Computed values

1. Sb2O(SO4)2 [P41212], (001) surface: r²SCAN ionization energy 7.23 eV
2. cubic lanthanum indium gallium oxide (La3In2Ga3O12) [#230]: r²SCAN average volume per atom 13.6 Å3/atom